A neutral S vacancy (site 4 of 4) in NbWS2Se2 in Cm (24-atom cell) was studied in rVV10, where its DOS near E_F (about ±0.4 eV) equals 0.538 states/eV per atom.

Ca₂Pd₃Pt₃Al₄ in Cmmm was studied in DFT (LDA) (remark: doubtful), where its DOS near E_F (about ±0.4 eV) equals 0.263 states/eV per atom.

Within DFT (LDA), La₆BiSb₃Te₂ in P-1 is found to have a DOS near E_F (about ±0.4 eV) of 0.352 states/eV per atom.

A Ni-on-Pt substitution (Ni_{Pt}) (site 3 of 5) in Mg₃Pt₁₂Bi in P4/mmm (on 1 of 24 sublattice sites) was studied in DFT-r2SCAN, where its DOS near E_F (about ±0.4 eV) equals 0.621 states/eV per atom, its spin polarization P close to the Fermi level equals -6.33 % and its highest spin moment of any atom equals 0.977 μB.